MnSe [R-3m], As replacing Se (AsSe) (site 1 of 2), 1 in 12
functional: HSE
remark: not the ground state
total magnetic moment per cell: 58.33 Bohr magnetons
largest atomic spin magnetic moment: 4.543 Bohr magnetons

SrMg2V2O8 [R3m]
functional: r²SCAN
E_f: -2.74 eV/atom